DFT results

Compound	Symmetry	Functional	Remark	E_f [eV per atom]
Ti₃Ir₂RhIn₃	P-62m	PET-MAD-S 1.6 (machine-learned potential)	-	-0.6
VMoAs₄	Cm	PET-OMat-S (machine-learned potential)	-	-0.3
Ti4CuTe8	F-43m	SevenNet-l3i5 (machine-learned potential)	-	-0.6
Zr₂Ru₃PdSi₃	Amm2	optPBE-vdW	doubtful: it includes the strain energy of another functional's geometry	-0.7
RuPdGeSi	Pmn2₁	rev-vdW-DF2	doubtful: it includes the strain energy of another functional's geometry	-0.5
SnSiGeSe₆	C2	PET-MAD-S 1.6+D3(BJ) (machine-learned potential)	-	-0.4
Ca₂LaCu₄Ga₂	C2/m	PET-OMat-S (machine-learned potential)	-	-0.3
Y₂ZnIn	Fm-3m	PBEsol	-	-0.5